Computed values

According to DFT (PBEsol), AgBrCl3RbTl2 in No. 6 (same cell size and shape as RbKTl2BrCl3) (remark: without LO-TO splitting) has a highest optical phonon frequency at Γ of 224 1/cm. At the MACE-MPA-0 (machine-learned potential) level, AlZr2 in No. 140 (remark: without LO-TO splitting) shows a highest optical phonon frequency at Γ of 238 1/cm. According to DFT (PBEsol), Ba2N2Te in C2/m (remark: without LO-TO splitting) has a highest optical phonon frequency at Γ of 1577 1/cm. According to DFT (PBEsol), CuHfSe3Tl in No. 63 (remark: without LO-TO splitting) has a highest optical phonon frequency at Γ of 214 1/cm. According to optB88-vdW, Br3Cs2FH2 in No. 42 (remark: without LO-TO splitting) has a highest optical phonon frequency at Γ of 2511 1/cm. At the DFT (PBEsol) level, ordered Mg0.75Zn0.25O in No. 187 (at 1.5 GPa) (remark: without LO-TO splitting) shows a highest optical phonon frequency at Γ of 578 1/cm. At the DFT (r2SCAN) level, ordered SnS0.2Se0.4Te0.4 in No. 166 (remark: without LO-TO splitting) shows a highest optical phonon frequency at Γ of 194 1/cm. According to DFT (r2SCAN), Ga5AlN4As2 in P3m1 (remark: without LO-TO splitting) has a highest optical phonon frequency at Γ of 640 1/cm.